HISS gives Ga₄PdRh₂Y (R3̄m) a density of states within about 0.4 eV of the Fermi level of 0.320 states/eV per atom.

rev-vdW-DF2 predicts that Au incorporated on the Pt sublattice in 1T-platinum diselenide (P3̄m1) (1 of 9 replaced) has a density of states within about 0.4 eV of the Fermi level of 0.339 states/eV per atom.

r2SCAN+SOC predicts that a neutral Ge-on-Pd antisite (10-fold site) in Pd₆Ca₂Ge₃ (P31m) (33-atom simulation cell) has a density of states within about 0.4 eV of the Fermi level of 0.459 states/eV per atom.

r2SCAN+SOC predicts that Bi incorporated on the Sn sublattice in SnRh₃Sr₂ (R3̄m) (1 of 4 replaced) has a density of states within about 0.4 eV of the Fermi level of 0.596 states/eV per atom.

PBEsol gives Al substituting for As (site 2 of 3) in La2Co3CuAs4 (P-4m2) (5% Al) a density of states within about 0.4 eV of the Fermi level of 0.643 states/eV per atom, a spin polarisation near the Fermi level of -16.70 %, a net spin moment of the cell of 3.005 μB and a largest spin moment on one atom of 0.642 μB.

optB88-vdW gives neutral O in an interstitial position in CuHf₄Si (P4/mcc) (24-atom simulation cell) a density of states within about 0.4 eV of the Fermi level of 0.851 states/eV per atom.

r2SCAN+rVV10 predicts that Ni incorporated on the Cu sublattice in CuZrGe (P4/nmm) (1 of 8 replaced) has a density of states within about 0.4 eV of the Fermi level of 0.385 states/eV per atom.

PBEsol predicts that a neutral Nb-on-Zn antisite in NbRh2Zn (I4/mmm) (32-atom cell) has a density of states within about 0.4 eV of the Fermi level of 0.464 states/eV per atom.